Calculated properties

1. tetragonal Ba2AuIn7 [P-4m2, #115]: r²SCAN number of electrons in occupied 5p states per In atom 2.3, In 5p-band center vs. EF (occupied states) -2.81 eV
2. tetragonal Zr4CuAs [P4/mcc, #124]: r²SCAN number of electrons in occupied 4p states per As atom 3.6, As 4p-band center vs. EF (occupied states) -4.19 eV
3. SrYCuTeSe2 [Cmcm]: r2SCAN+rVV10 number of electrons in occupied 4d states per Y atom 1.9, number of electrons in occupied 3d states per Cu atom 9.8, DOS-weighted average of E − E_VBM over occupied Cu 3d states -2.23 eV, number of electrons in occupied 5s states per Te atom 1.7, DOS-weighted average of E − E_VBM over occupied Te 5s states -11.28 eV, number of electrons in occupied 5p states per Te atom 4.9
4. orthorhombic Y3Ga4 [Cmcm, #63]: r²SCAN number of electrons in occupied 4d states per Y atom 2.0, Y 4d-band center vs. EF (occupied states) -1.74 eV, number of electrons in occupied 4s states per Ga atom 1.0, Ga 4s-band center vs. EF (occupied states) -6.49 eV, number of electrons in occupied 4p states per Ga atom 2.3, Ga 4p-band center vs. EF (occupied states) -2.45 eV
5. tetragonal Mg2VF6 [P4_2/mnm, #136]: r2SCAN+U number of electrons in occupied 3d states per V atom 3.4, DOS-weighted average of E − E_VBM over occupied V 3d states -0.79 eV, number of electrons in occupied 2p states per F atom 5.8, DOS-weighted average of E − E_VBM over occupied F 2p states -6.54 eV
6. tetragonal BaGa4Sb2O12 [I4/m, #87]: r²SCAN number of electrons in occupied 5p states per Ba atom 5.9, DOS-weighted average of E − E_VBM over occupied Ba 5p states -10.60 eV, number of electrons in occupied 4s states per Ga atom 0.5, DOS-weighted average of E − E_VBM over occupied Ga 4s states -5.55 eV, number of electrons in occupied 4p states per Ga atom 0.7, DOS-weighted average of E − E_VBM over occupied Ga 4p states -3.43 eV
7. Cu2O(SO4) [Pnnm]: r2SCAN+U number of electrons in occupied 3d states per Cu atom 9.2, DOS-weighted average of E − E_VBM over occupied Cu 3d states -3.35 eV, number of electrons in occupied 3p states per S atom 1.2, DOS-weighted average of E − E_VBM over occupied S 3p states -7.79 eV, number of electrons in occupied 2p states per O atom 5.0, DOS-weighted average of E − E_VBM over occupied O 2p states -4.16 eV
8. monoclinic Ba2ZnAs2 [P2_1/c, #14]: r2SCAN+rVV10 number of electrons in occupied 4p states per As atom 4.8, DOS-weighted average of E − E_VBM over occupied As 4p states -1.22 eV
9. triclinic MnPd3As2 [P-1, #2]: r²SCAN number of electrons in occupied 3d states per Mn atom 5.6, Mn 3d-band center vs. EF (occupied states) -3.13 eV, number of electrons in occupied 4d states per Pd atom 9.2, Pd 4d-band center vs. EF (occupied states) -3.18 eV, number of electrons in occupied 4s states per As atom 1.7, As 4s-band center vs. EF (occupied states) -11.50 eV
10. trigonal NaNiIO6 [P312, #149]: r²SCAN number of electrons in occupied 3d states per Ni atom 7.9, DOS-weighted average of E − E_VBM over occupied Ni 3d states -2.69 eV, number of electrons in occupied 5p states per I atom 1.4, DOS-weighted average of E − E_VBM over occupied I 5p states -6.12 eV, number of electrons in occupied 2p states per O atom 4.9, DOS-weighted average of E − E_VBM over occupied O 2p states -2.56 eV
11. monoclinic Ba2In2Sn [C2/m, #12]: r²SCAN number of electrons in occupied 5p states per Ba atom 6.0, Ba 5p-band center vs. EF (occupied states) -14.14 eV, number of electrons in occupied 5s states per In atom 1.4, In 5s-band center vs. EF (occupied states) -5.34 eV, number of electrons in occupied 5p states per In atom 2.6, In 5p-band center vs. EF (occupied states) -1.82 eV
12. 12R-Rb2LiFeF6: r2SCAN+U number of electrons in occupied 4p states per Rb atom 6.0, DOS-weighted average of E − E_VBM over occupied Rb 4p states -7.44 eV, number of electrons in occupied 3d states per Fe atom 5.5, DOS-weighted average of E − E_VBM over occupied Fe 3d states -5.15 eV, number of electrons in occupied 2p states per F atom 5.8, DOS-weighted average of E − E_VBM over occupied F 2p states -2.11 eV